Simulation summary

Formula & Space group & Functional & Result \\
\hline
LaPd$_{4}$Bi & F$\bar{4}$3m & r²SCAN & unscreened free-electron (Drude) plasma energy 3.07 eV; lowest plasmon excitation energy 9.42 eV; solar absorptance of an opaque sample 44 %; T$_{lum}$ (film thickness 10 nm) 23 %; ⟨ε$_{2}$^inter⟩ (800–2500 nm) 34 \\
Zr$_{3}$Ta$_{4}$ & I4/mmm & r²SCAN & unscreened free-electron (Drude) plasma energy 5.12 eV; minimum unscreened plasma energy over polarizations 3.45 eV; lowest plasmon excitation energy 19.20 eV; −ε$_{1}$/ε$_{2}$ at 633 nm 0.55; solar absorptance of an opaque sample 35 %; T$_{lum}$ (film thickness 10 nm) 31 % \\